DFT results

Li2Cr2TeO6 in No. 12 by PBE+U → volume 11.7 Å³/atom
Pt2Ni2Ga3Al3 in No. 6, +3% (001) biaxial strain, out-of-plane dimension fixed by DFT (PBE) → mean distance to the nearest neighbour 2.527 Å, shortest distance from Ni to its first shell of neighbours 2.467 Å, longest distance from Ni to its first shell of neighbours 2.962 Å